First-principles data

| crystal | space group | case | method | density of states within about 0.4 eV of the Fermi energy [states/eV per atom] |
|---|---|---|---|---|
| vanadium boride VB$_3$ | C2/m, No. 12 | neutral B monovacancy (3-fold site), supercell of 24 atoms | rMS-RPBEl | 0.269 |